{"compound": "ordered In0.625Ga0.375Se", "space_group": "P3m1", "system": "substitutional Zn on the In site (site 5 of 5), 1 in 15", "method": "r²SCAN+D3(BJ)", "substitution energy [eV]": 0.83}
{"compound": "TaIr2Cu", "space_group": "I4/mmm", "system": "neutral Ir vacancy, 32-atom cell", "method": "DFT (r2SCAN)", "density of states within about 0.4 eV of the Fermi level [states/eV per atom]": 0.542}
{"compound": "ZrAuGa", "space_group": "P63mc", "system": "(11-20) surface, 4.4 Å film", "method": "DFT (r2SCAN)", "mean distance to the nearest neighbour [Å]": 2.772, "distance between the film's outermost nuclei [Å]": 2.693, "shortest distance between two atoms [Å]": 2.739}
{"compound": "TiSTe", "space_group": "P2/m", "system": "free-standing 2D crystal, 2 layers", "method": "rVV10", "cleavage energy [J/m2]": 0.46}
{"compound": "NiAs-type AlP", "method": "PBEsol+D3(BJ)", "density of states within about 0.4 eV of the Fermi level [states/eV per atom]": 0.186}
{"compound": "Co2Ni3Al2", "space_group": "C2/m", "system": "(100) facet, 11.2 Å film", "method": "DFT (r2SCAN)", "density of states within about 0.2 eV of the Fermi level [states/eV per atom]": 0.612, "spin polarisation near the Fermi level [%]": -44.17, "largest spin moment on one atom [μB]": 1.928}
{"compound": "ordered LiBa0.5Ca0.5P", "space_group": "P-3m1", "system": "(11-20) facet, 8.8 Å film", "method": "r²SCAN+SOC", "remark": "doubtful: it includes the strain energy of another functional's geometry", "surface energy [J/m2]": 0.74}
{"compound": "ordered PtS0.5Se0.75Te0.75", "space_group": "P1", "system": "neutral Te-on-Pt antisite defect (next to 2 S and 4 Te), 24-atom cell, from the pure elements", "method": "HSE06+D3(BJ)", "remark": "doubtful: it includes the strain energy of another functional's geometry", "formation energy [eV]": 1.84}
{"compound": "TiCoGe", "space_group": "P31m", "system": "Sb substituting for Ge (next to 6 Co and 3 Ti), 1 in 9", "method": "AM05", "remark": "doubtful: the cells may be in different spin or electronic states, so their differences needn't come from the stated change", "density of states within about 0.4 eV of the Fermi level [states/eV per atom]": 0.789, "spin polarisation near the Fermi level [%]": 0.15, "net spin moment of the cell [μB]": 0.310, "largest spin moment on one atom [μB]": 0.281}
{"compound": "ZrCuGa", "space_group": "Pnma", "system": "(010) facet, 4.1 Å film", "method": "hybrid DFT (HSE06)", "calculated band gap [eV]": 0.00}
{"compound": "wolframite-type MgWO4", "space_group": "P2/c", "system": "substitutional Cd on the W site, 1 in 4", "method": "DFT (r2SCAN)", "lattice constant a [Å]": 4.667, "lattice constant b [Å]": 5.736, "lattice constant c [Å]": 5.097, "mean distance from the doped site to its 6 nearest neighbours [Å]": 2.153, "change in volume per atom [%]": 4.061}
{"compound": "Ti5Se4", "space_group": "I4/m", "system": "Bi substituting for Ti (7-fold site), 10% Bi", "method": "DFT (r2SCAN)", "lattice constant c [Å]": 3.594, "mean distance from the doped site to its 7 nearest neighbours [Å]": 2.906, "change in volume per atom [%]": 6.633}